Within PBEsol, Be2ZnH6 [C222] is found to have a me* of 0.54 m₀. Within PBEsol, hafnium germanate [#115] is found to have a me* of 0.24 m₀.